Computed values

When MgHg2CdGe2Si2P8 [P-4] (carriers: holes) is calculated with PBEsol, with HSE06's band energies, the holes' density-of-states mass on HSE06's bands is 0.40 mₑ.